First-principles data

Task: estimate the r²SCAN result for an O atom (bonded to 2 In and 1 Ga; 3.25 Å from the defect) at an O vacancy holding two H (charge +2; as one H on metal and a hydroxyl; the missing O was bonded to 2 In and 1 Zn; nearest metals In at 2.0 Å, In at 2.3 Å, Zn at 2.7 Å, Ga at 3.4 Å and Ga at 3.6 Å) in amorphous InGaZnO4 (remark: not checked against measurements; a learned potential made the glass; the structure isn't a minimum in HSE06; without the cell's charged background, about 0.2 eV higher per unit of positive charge; with the core hole its sign may differ).
Answer: initial-state O 1s binding-energy shift (relative to its element's mean in the defect-free film) 0.00 eV and initial-state O 1s binding-energy shift (relative to the same atom without the defect) -0.07 eV